First-principles data

At the r²SCAN+rVV10//rev-vdW-DF2 level, CF₃(ads) → CF₂(ads) + F(ads) on the Co(0001) surface (remark: the same calculation in rev-vdW-DF2 missed its lab check) shows a transition-state energy relative to the adsorbed reactant of 0.19 eV.